| Formula | Case | Method | Remark | C_Q(¹⁷O) [MHz] |
|---|---|---|---|---|
| glassy InGaZnO₄ | O atom (bonded to 4 Zn at 1.91 to 2.07 Å), no defects, quench #6 | r2SCAN with semicore states | such values missed their lab check; a learned potential made the glass | 2.77 |